According to HSE06, the (Te_P + V_Ga) complex in zinc blende gallium(III) phosphide (space group F4̄3m) (charge +1, spin 3/2, about C3v symmetry, nucleus: Te with 3 Ga at 2.68 Å, part of the defect, 3.52 Å from the atom with the most spin) (remark: the ground state is unsure; the isotropic part lacks core polarization; in a test radical the isotropic part was over 25% off the all-electron value) has a ¹²⁵Te isotropic hyperfine coupling constant A_iso of -629 MHz and an anisotropic ¹²⁵Te hyperfine constant b (A∥ = a + 2b) of -50.5 MHz.